Q: What does GGA-PBEsol give for Ag<sub>7</sub>Co (Fm-3m, #225) (in the CoPd<sub>7</sub> lattice)?
A: The computed VBM–CBM gap is 0.0 eV.

Task: estimate the LAK result for Fe<sub>2</sub>CuAuO<sub>4</sub> (P-6m2, #187) ((0001) biaxial strain, ε = -1.2%).
Answer: net spin moment 1.3 Bohr magnetons per atom

Q: What does r²SCAN give for kotulskite (PdTe) (P63/mmc) (+1.12% shear strain between [0001] and [1-100])?
A: The mean nearest-neighbor separation is 2.798 Å, the shortest center-to-vertex distance in the Pd coordination polyhedron is 2.796 Å and the maximum distance from Pd to its first-shell neighbors is 2.870 Å.

Task: estimate the mBEEF result for VBaS<sub>3</sub> (Pm-3m, #221) (under 2 GPa).
Answer: computed VBM–CBM gap 0.0 eV

Q: What does BEEF-vdW give for Ag<sub>7</sub>Zn (Fm-3m, #225)?
A: The electronic DOS in a window of about ±0.2 eV centered on the Fermi energy is 0.318 states/eV per atom.

Task: estimate the r²SCAN result for InIrSr<sub>2</sub>O<sub>6</sub> (C2/m, #12) ((001) biaxial strain, ε<sub>∥</sub> = +1.5%, ε<sub>⊥</sub> = 0).
Answer: net spin moment 0.2 Bohr magnetons per atom

Q: What does r²SCAN give for Ni<sub>4</sub>PdIrGe<sub>4</sub>Si<sub>2</sub> (I4mm, #107)?
A: The atomic volume is 14 A^3/atom.

Q: What does r²SCANh give for SnHf<sub>2</sub>S<sub>2</sub>Se<sub>4</sub> (P3m1, #156) (under 1 GPa)?
A: The computed direct band gap is 2.185 eV.

Task: estimate the HSE06+D3 result for CH7P7O4 (Pc) (+1% biaxial strain in the (100) plane).
Answer: computed direct band gap 2.219 eV, hole conductivity effective mass (directional harmonic mean) 1.462 m₀, strain energy -0.061 meV/atom and ⟨σ<sub>∥</sub>⟩ (tension positive) 0.196 GPa

Q: What does GGA-PBEsol give for AuRbF<sub>6</sub> (R-3m, #166) (remark: doubtful)?
A: The effective mass of electrons is 3.09 m₀.

Task: estimate the GGA-PBEsol result for Ag<sub>3</sub>Zr (Pm-3m, #221).
Answer: atomic volume 18 A^3/atom

Task: estimate the GGA-PBEsol result for V3Pd7 (C2/m) (spins alternating (010) planes).
Answer: atomic volume 14 A^3/atom